Computed values

crystal & system & functional & remark & lower limit of the log10 uptake rate ratio (Cl-terminated SiGe to SiO2) at 400 °C & lower limit of the log10 uptake rate ratio (Cl-terminated SiGe to SiO2) at 500 °C & lower limit of the log10 uptake rate ratio (Cl-terminated SiGe to SiO2) at 600 °C & upper limit of log10 uptake-rate selectivity for Cl-terminated SiGe over SiO2 at 400 °C & upper limit of log10 uptake-rate selectivity for Cl-terminated SiGe over SiO2 at 500 °C & upper limit of log10 uptake-rate selectivity for Cl-terminated SiGe over SiO2 at 600 °C \\
\hline
Si0.5Ge0.5(100)-(2×1), with one Cl on each dimer atom versus amorphous SiO2 with 4.1 OH per nm² & initial uptake of GeCl4 with no inhibitor, precursor at 10 Pa & transition-state theory on rev-vdW-DF2//r²SCAN+rVV10 (no better than guessing on published processes) & this method missed its lab check on sticking probabilities; first steps on ideal surfaces, not a film's selectivity; one patch of a glass that a learned potential made; the limits are for a further step that takes 1 s or no time; the reference surface relaxed to a lower form; the slab has a lower form; this approach missed its lab check on selectivity; uptake on Cl-terminated SiGe may be too low; uptake on SiO2 may be too high & -14.8 & -14.4 & -14.2 & -13.2 & -11.4 & -10.0 \\